Simulation summary

1. Zr2Sn (P4/nmm, no. 129), (1 0 0)-oriented surface, 8.1 Å slab: hybrid DFT (HSE06) (remark: doubtful: it includes the strain energy of another functional's geometry) surface formation energy 1.83 J/m^2
2. Ca2Ni2Zn (Immm), (100) surface, 6.1 Å film: DFT (r2SCAN) surface formation energy 1.04 J/m^2
3. Cd3Se2Te (Imm2), (010) surface, 6.6 Å film: PET-OMat-S (machine-learned potential) surface formation energy 0.28 J/m^2
4. Al4GaP3As2 (Cm, no. 8), (0 1 0)-oriented surface, 7.8 Å slab: hybrid DFT (HSE06) surface formation energy 0.88 J/m^2
5. Zn2OS (I-42d), (110) surface, 8.7 Å film: HSE12 (remark: doubtful: it includes the strain energy of another functional's geometry) surface formation energy 0.63 J/m^2
6. Ca3Ag3As2Sb (P-62m, no. 189), (10-10)-oriented surface, 12.5 Å slab: DFT (LDA) (remark: doubtful: it includes the strain energy of another functional's geometry) surface formation energy 1.06 J/m^2
7. VB (Pnma, no. 62), (0 0 1)-oriented surface, 4.3 Å slab: PET-OMat-S (machine-learned potential) surface formation energy 3.78 J/m^2
8. Y8ZnAl2 (C2/m, no. 12), (1 0 0)-oriented surface, 8.8 Å slab: hybrid DFT (HSE06) (remark: doubtful: it includes the strain energy of another functional's geometry) surface formation energy 1.24 J/m^2
9. IrSiTe (P21/c), (001) surface, 8.7 Å film: WC (remark: doubtful: it includes the strain energy of another functional's geometry) surface formation energy 1.26 J/m^2
10. AgSn (I4/m, no. 87), (1 1 0)-oriented surface, 7.5 Å slab: PET-OMat-S (machine-learned potential) surface formation energy 0.34 J/m^2
11. MnCoPt2Ni2 (P2/m, no. 10), (0 0 1)-oriented surface, 12.7 Å slab: BEEF-vdW (remark: doubtful: it includes the strain energy of another functional's geometry) surface formation energy 1.28 J/m^2
12. RhPtGe2 (Pmn21, no. 31), (1 0 0)-oriented surface, 9.1 Å slab: rev-vdW-DF2 (remark: doubtful: it includes the strain energy of another functional's geometry) surface formation energy 1.72 J/m^2
13. ZnAlPS (R3m, no. 160), (11-20)-oriented surface, 9.6 Å slab: DFT (r2SCAN) surface formation energy 0.79 J/m^2
14. GeSiC (I-4m2, no. 119), (1 0 0)-oriented surface, 6.6 Å slab: PET-OMat-S (machine-learned potential) surface formation energy 1.28 J/m^2
15. Fe7Co (P-6m2, no. 187), (11-20)-oriented surface, 4.9 Å slab: SevenNet-l3i5 (machine-learned potential) surface formation energy 2.07 J/m^2
16. Fe11Si (Cmmm, no. 65), (0 1 0)-oriented surface, 5.9 Å slab: MACE-MPA-0 (machine-learned potential) surface formation energy 2.58 J/m^2
17. Ni3Cu (P4/mmm, no. 123), (1 1 0)-oriented surface, 5.2 Å slab: DFT (PBEsol) surface formation energy 2.51 J/m^2
18. SnGeO4 (C2/m, no. 12), (0 0 1)-oriented surface, 14.8 Å slab: r2SCAN+D3(BJ) surface formation energy 0.76 J/m^2
19. HfTi2Si2 (P4/mbm, no. 127), (1 0 1)-oriented surface, 6.0 Å slab: DFT (r2SCAN) surface formation energy 2.44 J/m^2
20. MgZr3Co2 (P4/mmm, no. 123), (1 0 1)-oriented surface, 5.9 Å slab: PET-OMat-S (machine-learned potential) surface formation energy 1.44 J/m^2
21. Cs4RbCuSb2 (R-3m), (11-20) surface, 12.7 Å film: hybrid DFT (HSE06) (remark: doubtful: it includes the strain energy of another functional's geometry) surface formation energy 0.18 J/m^2
22. Ti3Ru (Fm-3m, no. 225), (1 1 0)-oriented surface, 4.4 Å slab: r2SCAN+SOC surface formation energy 2.03 J/m^2
23. Ag5Ga4 (I4/mmm, no. 139), (1 1 0)-oriented surface, 14.0 Å slab: GAM (remark: doubtful: it includes the strain energy of another functional's geometry) surface formation energy 0.43 J/m^2
24. Pb4Se3Te (P4/mmm, no. 123), (1 1 0)-oriented surface, 6.2 Å slab: hybrid DFT (HSE06) surface formation energy 0.10 J/m^2